BSb, 2D slab, bilayer, parallel stacking, Sb over B by SCAN (remark: doubtful) → VBM depth below vacuum 4.71 eV
SnBiSbTe<sub>4</sub>, 2D slab, 2L, θ = 0°, Te aligned over a deeper Te atom by PW91 → VBM depth below vacuum 4.86 eV
InS, 2D slab, bilayer, parallel stacking, S over S by HSE06@PBE → VBM depth below vacuum 6.69 eV
InGaS<sub>2</sub>, 2D slab, bilayer, parallel stacking, S over In by PBE+D3(BJ) (remark: doubtful) → VBM depth below vacuum 6.35 eV
WSSe, 2D slab, bilayer, parallel stacking, S over W by r2SCAN+rVV10 (remark: doubtful) → VBM depth below vacuum 4.56 eV
In<sub>2</sub>TeSe, 2D slab by PBE+D3(BJ) (remark: doubtful) → VBM depth below vacuum 5.29 eV
PtSSe, 2D slab, 180°-twisted bilayer, Se-on-Se stacking by HSEsol (remark: doubtful) → VBM depth below vacuum 6.43 eV
CoBr<sub>2</sub>, 2D slab by HSEsol (remark: doubtful: the run may have ended in a false, metastable or unconverged electronic or spin state) → VBM depth below vacuum 7.27 eV
Bi2Te2Se, sheet, two layers, parallel, Te over Bi by HSE06 hybrid DFT → VBM depth below vacuum 5.40 eV
Sb<sub>2</sub>SeTe<sub>2</sub>, 2D slab, 0°-stacked bilayer with Se directly above non-interfacial Te by PBE+D3(BJ) (remark: doubtful) → VBM depth below vacuum 4.44 eV
WS<sub>2</sub>, 2D slab, bilayer, parallel stacking, S over S by rev-vdW-DF2 → VBM depth below vacuum 5.64 eV
InGaSSe, 2D slab, double layer, interlayer rotation 180°, Se at the In top site by RPBE+D3 (remark: doubtful) → VBM depth below vacuum 6.25 eV
WSeTe, 2D slab by r2SCAN meta-GGA (remark: doubtful) → VBM depth below vacuum 5.46 eV
InSe, sheet, two layers, turned 180°, Se over a hollow by PBE+D3(BJ) → VBM depth below vacuum 5.60 eV
MnBi2Te4, sheet, two layers, parallel, Te over Te by PBE+D3(BJ) → VBM depth below vacuum 4.58 eV
MoS2, sheet, two layers, turned 180°, S over a hollow by WC → VBM depth below vacuum 5.46 eV